Computed values

BaSnBiTaO6 (Cm, No. 8); r²SCAN; ⟨d_NN⟩ (Sn site, 5-fold coordination): 2.334 angstrom